DFT results

crystal  symmetry  system  observed  theory  result
MnFe2  P-3m1  -  -  MEAM (force field)  lowest zone-center optical phonon frequency (negative if imaginary) 143.5 1/cm
BaPb2Ti3O9  Cmmm  -  -  MACE-MPA-0 (machine-learned potential)  lowest zone-center optical phonon frequency (negative if imaginary) -191.9 1/cm
WReO6  P4/mmm  -  -  PET-MAD-S 1.6 (machine-learned potential)  lowest zone-center optical phonon frequency (negative if imaginary) -58.40 1/cm
La2ScFeO6  P4/mmm  -  -  SevenNet-l3i5 (machine-learned potential)  lowest zone-center optical phonon frequency (negative if imaginary) -120.0 1/cm
AlNbO4  Cmmm  (001)-plane biaxial strain: +2%  -  PBE  lowest zone-center optical phonon frequency (negative if imaginary) -83.38 1/cm; relative permittivity εr (electronic contribution, averaged over directions) 5.206; polarization-averaged long-wavelength refractive index 2.282
In3GaSb4  R3m  -  -  PET-OMat-S (machine-learned potential)  lowest zone-center optical phonon frequency (negative if imaginary) 21.75 1/cm
ZrO2  P4_2/nmc  (001)-plane biaxial strain: +3.6%, cell clamped out of plane  ZrO2 (tetragonal, P42/nmc): refractive index 2.05 (film, visible region, approximate); unstrained ZrO2 (baddeleyite, P21/c): size of the birefringence 0.07 (greatest minus least index); unstrained ZrO2 (tetragonal, P42/nmc): electronic permittivity 4.9 (orientation average)  PBE  lowest zone-center optical phonon frequency (negative if imaginary) -69.76 1/cm; relative permittivity εr (electronic contribution, averaged over directions) 5.555; polarization-averaged long-wavelength refractive index 2.357; birefringence (ne − no) -0.249
HgIn2Se4  I-4  -  -  PBE  lowest zone-center optical phonon frequency (negative if imaginary) 43.17 1/cm